An ordered alloy formed by replacing 1 out of every 16 W atoms with Zn in tungsten (#229) (charge-neutral W15Zn cell with Pm-3m symmetry) was studied in RPBE, where its mean lattice parameter ⟨a⟩ (host-cell basis) equals 3.190 angstrom.
An ordered alloy with Cd on 1 of 16 Ru sites in Ru (P63/mmc) (neutral Ru15Cd cell of symmetry P-6m2) was studied in RPBE, where its mean lattice parameter ⟨a⟩ (host-cell basis) equals 2.754 angstrom and its mean c lattice constant per host cell equals 4.361 angstrom.